Simulation summary

Na$_{2}$Li$_{2}$TiO$_{4}$ [C2/m] was studied in PBEsol, where its energy of formation equals -2.28 eV/atom.
Sc3GaAlN5 [I4mm] was studied in HSE06, where its energy of formation equals -1.43 eV/atom.
When ZnTiO3 (R-3) is measured, the formation enthalpy is -309.1 kcal/mol (298 K). hexagonal zinc metatitanate was studied in r²SCAN+rVV10, where its energy of formation equals -2.71 eV/atom.
Within HSE06, Ti$_{6}$In$_{2}$N [P-3m1] is found to have an energy of formation of -0.60 eV/atom.
Nb$_{3}$B$_{2}$ [P4/mbm] was studied in SOGGA, where its energy of formation equals -0.74 eV/atom.
Within LDA, CaCd3F8 [Pm-3m] is found to have an energy of formation of -2.86 eV/atom.
Within r²SCAN+SOC, Ta$_{2}$V$_{2}$GeSi [P4mm] is found to have an energy of formation of -0.53 eV/atom.
TaCu3 [P-6m2] was studied in MACE-MPA-0 (machine-learned potential), where its energy of formation equals 0.17 eV/atom.
CsK$_{2}$Cu$_{3}$As$_{2}$ [R-3m] was studied in r2SCAN, where its energy of formation equals -0.41 eV/atom.
Within LDA, Cd2Zn3S4Se [Imm2] is found to have an energy of formation of -0.75 eV/atom.
MgGa$_{2}$SnO$_{6}$ [P-3m1] was studied in r²SCAN+rVV10 (remark: doubtful: it includes the strain energy of another functional's geometry), where its energy of formation equals -2.17 eV/atom.
Within r²SCAN+rVV10, MgHg3S2Te2 [R3m] (remark: doubtful: it includes the strain energy of another functional's geometry) is found to have an energy of formation of -0.37 eV/atom.